DFT results

We ran CCSD(T)//PBE0-D3(BJ) on the gas-phase reaction ZnH(SiH3) → Zn(SiH3) + H and found that its bond dissociation enthalpy, ΔH_298 is 327.0 kJ mol⁻¹.
When an O atom (bonded to 4 Zn; 3.42 Å from the defect) at an O vacancy (charge +2; the missing O was bonded to 1 In, 1 Ga and 2 Zn; nearest metals Zn at 1.7 Å, Zn at 2.1 Å, Ga at 2.3 Å, In at 2.7 Å and Zn at 3.1 Å) in amorphous InGaZnO_x (In/Ga/Zn molar ratio 1/1/4) is calculated with HSE06 on r2SCAN geometries (remark: such values missed their lab check; a learned potential made the glass), the ¹⁷O quadrupolar coupling constant C_Q is 2.60 MHz.